We ran DFT (r2SCAN) on orthorhombic CdBa$_{2}$O$_{3}$ (Pnma, no. 62) and found that its hole mass (harmonic mean over directions) is 2.114 m_e.